Calculated properties

Formula & Space group & System & Method & Remark & Result \\
\hline
Mn4AlSnC2 & P-6m2 & neutral Al vacancy, 32-atom cell & mTASK & not the ground state & density of states within about 0.4 eV of the Fermi level 0.397 states/eV per atom; spin polarisation near the Fermi level 6.47 %; largest spin moment on one atom 3.445 μB \\
tetragonal CoIrLaP2 & I-4m2, no. 119 & - & r2SCAN+SOC & - & density of states within about 0.4 eV of the Fermi level 0.587 states/eV per atom \\
(110) tetragonal AlAg4Au5 surface & P4/mmm, no. 123 & thickness t = 4.2 Å & HSE06 hybrid DFT & - & density of states within about 0.2 eV of the Fermi level 0.286 states/eV per atom \\
orthorhombic Co3Zr2Si4 & Cmce, no. 64 & - & HSE06 hybrid DFT & - & density of states within about 0.4 eV of the Fermi level 0.351 states/eV per atom \\
BaPbVO4 & Cmcm & - & HSE06 hybrid DFT & - & largest spin moment on one atom 0.855 μB \\
monoclinic Ge2ZrF8 & C2/m, no. 12 & freestanding sheet, layer count 3 & rVV10 & - & hole mass (harmonic mean over directions) 1.674 m_e \\
Nb2MoVS8 & Imm2 & P substituting for S (site 1 of 4), 1 in 16 & optPBE-vdW & - & density of states within about 0.4 eV of the Fermi level 0.664 states/eV per atom \\
tetragonal CuIrMg4 & P4/mmm, no. 123 & - & r2SCAN+SOC & - & density of states within about 0.2 eV of the Fermi level 0.290 states/eV per atom \\